Simulation summary

compound; symmetry; system; theory; remark; result
PdSe2; C2/c; -; the Wannier-Mott model (on r2SCAN's masses and permittivity); by the Wannier-Mott model; computed electron–hole binding energy counted in the optical gap E_opt 0.00 eV
Al31TaO48; R3; -; r²SCAN; -; formation energy from the elements -3.24 eV atom⁻¹
LaTi2N2; Immm; -; r²SCAN; -; atomic volume 15.3 A^3/atom
beta-SiB3; -; Si-site Bi; a hydrogen-like model (on r2SCAN's band mass); a hydrogen-like estimate; "donor CTL below the CB minimum 0.05 eV; energy separation between the deepest defect level and the nearest band edge 0.05 eV"
YCu6O8I; Fm-3m; -; r²SCAN; -; B_0 155 GPa
AgAlGeSe4; I-4; -; r2SCAN+rVV10; -; "shear modulus G 15 GPa; E-modulus 41 GPa"
Cu2GeTeS2 (010); Imm2; -; r²SCAN; -; non-dissociative H2 adsorption energy with the r2SCAN functional -0.09 eV
half-Heusler TiFeSb (110); -; -; r²SCAN; -; work function φ 4.12 eV
Rb2Se5; P212121; -; HSE; -; computed min. direct gap 1.69 eV
Ga2AlN3; Imm2; -; the study of doping limits (r2SCAN, against HSE06's band edges); -; "n-type doping limit below the conduction band minimum -0.99 eV; E_pin(p-type) − E_VBM 0.20 eV"
Sc3ZrN3 (100); I-43m; -; r²SCAN; -; non-dissociative H2 adsorption energy with the r2SCAN functional -0.11 eV
alpha-cristobalite SiO2; P41212; interstitial Na; r2SCAN, against HSE06's band edges; -; "donor CTL below the CB minimum 1.58 eV; energy separation between the deepest defect level and the nearest band edge 1.58 eV"
CoNi3Si4; Pm; -; r²SCAN; -; average energy of a set of vacancies 1.75 eV
NiGaCrO4; P4_122; -; r2SCAN+U; -; formation energy from the elements -2.03 eV atom⁻¹
Fe4CoGe2; R-3m; -; r²SCAN; -; "mass density 8.37 g/cc; ΔE vs. competing phases 100 meV atom⁻¹; cohesion energy 4.45 eV atom⁻¹; DOS at E_F 0.53 per eV per atom"
Ti2NbMo2; R-3m; -; r²SCAN; the magnetic order is undecided; "largest site-resolved magnetic moment 0.13 μB; magnetization 0.04 T; unsigned degree of spin polarisation at E_F 2 %; lowest energy among non-FM spin configurations, referenced to FM 1 meV per magnetic atom"